Computed values

Formula & Case & Method & Remark & ΔE‡ relative to the separated reactants [eV] & ΔE‡ (from the adsorbed state) [eV] & ΔE$_{TS}$ = E$_{TS}$(with inhibitor) − E$_{TS}$(without inhibitor), best site on each surface [eV] \\
\hline
a-SiO$_{2}$ with an OH site density of 4.1 sites/nm² & reaction Mo(cht)(CO)3 → Mo(cht)(CO)2* + CO (Mo(cht)(CO)3 = tricarbonyl(cycloheptatriene)molybdenum) at a full inhibitor layer of bis(dimethylamino)dimethylsilane (bound by SiMe2(NMe2)2 + H* → SiC4H12N* + C2H7N; 2.1 per nm²), less one molecule per cell,, 1.45 nm² surface unit cell & rev-vdW-DF2//r2SCAN+rVV10 & not checked against measurements; a lower path may exist; an unconfirmed saddle; one patch of a glass that a learned potential made; the reference layer relaxed to a lower form; the slab has a lower form & 1.18 & 1.90 & 0.35 \\